α-cristobalite SiO2(101) with 4.9 F per nm², etch step (*O)SiF3 + ClF3(g) → *OClF2 + SiF4(g) (ClF3 breaking the last Si-O back bond; once the site has reacted with 2 HF), 1.63 nm² cell by HSE06-D3(BJ)//r2SCAN+rVV10 (remark: not checked against measurements) => adsorption energy E$_{ads}$ before reaction (negative = exothermic) -0.37 eV, E(separated products) − E(separated reactants) at the best site found -0.58 eV
fluorinated α-Al$_2$O$_3$ (0001) surface with an F coverage of 15.3 nm⁻², ligand transfer F* + B(CH3)3 → CH3* + BF(CH3)2, which hands CH3 to a top Al atom (originally bonded to 3 O and 3 F), 1.37 nm² cell by HSE06-D3(BJ)//r2SCAN+rVV10 (remark: not checked against measurements) => E$_{ads}$ before reaction (negative = bound) -0.36 eV, E$_{rxn}$ for the most stable form of the surface found, isolated reactants to isolated products 1.25 eV
NiCl$_2$(10-14) slab, ligand transfer Cl* + Ga(CH3)3 → CH3* + GaCl(CH3)2, which hands CH3 to a top Ni atom (originally bonded to 5 Cl), 1.44 nm² cell by r2SCAN+rVV10 (remark: not checked against measurements) => E$_{ads}$ before reaction (negative = bound) -0.87 eV, reaction energy before product desorption, relative to the separated reactants 0.44 eV, E$_{rxn}$ for the most stable form of the surface found, isolated reactants to isolated products 0.83 eV
Si(110), with one H on each top Si atom, etch step (*Si)(*SiH)2Si• + HBr(g) → (*Si)(*SiH)2SiBr + H(g) (the dangling bond taking Br from HBr), 1.25 nm² cell by HSE06-D3(BJ)//r2SCAN+rVV10 (remark: not checked against measurements) => adsorption energy E$_{ads}$ before reaction (negative = exothermic) -0.32 eV, reaction energy ΔE$_r$ (free reactants → free products) 0.17 eV, energy of the adsorbed products relative to the separated reactants 0.17 eV, desorption energy E$_{des}$ of the volatile product 0.00 eV
bare anatase TiO2(101), reaction ZrCl4 → ZrCl3* + Cl* (dissociative adsorption), 1.16 nm² cell by HSE06-D3(BJ)//r2SCAN+rVV10 (remark: not checked against measurements) => adsorption energy E$_{ads}$ of the reactant (negative = exothermic) -2.93 eV, E(product) − E(separated reactants) -2.13 eV, reaction energy from separated reactants to product at the most stable site found -2.39 eV
hydroxylated wurtzite ZnO(0001), OH_br density = 5.6 nm⁻² (br = bridging), reaction O-InMe(dmp)* + H2O → O-In(OH)(dmp)* + CH4 (co-reactant's ligand exchange; following O-H* + InMe2(dmp) → O-InMe(dmp)* + CH4; the grafted In is bonded to one O and one OH of the surface; dmp = 3-dimethylaminopropyl), 1.08 nm² cell by RPBE//r2SCAN+rVV10 (remark: not checked against measurements; the polar slab has an unscreened field; the reference surface relaxed to a lower form) => E$_{ads}$ before reaction (negative = bound) -0.40 eV, E(separated products, best site found) − E(separated reactants) -1.47 eV
H/GaN(000-1), reaction InCH3(g) + H* → InH(CH3)* (insertion in a surface bond) at a surface N atom, H on three top atoms in four, 1.05 nm² cell by HSE06-D3(BJ)//r2SCAN+rVV10 (remark: not checked against measurements) => E$_{ads}$ before reaction (negative = bound) -1.38 eV, E(product) − E(separated reactants) -0.99 eV
clean Cu(111), reaction BH3 → BH2* + H* (dissociative adsorption), 0.88 nm² cell by RPBE//r2SCAN+rVV10 (remark: not checked against measurements) => E$_{ads}$ before reaction (negative = bound) -0.80 eV, E(product) − E(separated reactants) -0.33 eV, ΔE$_{rxn}$ from the separated reactants to the product, at the most favourable site found -0.41 eV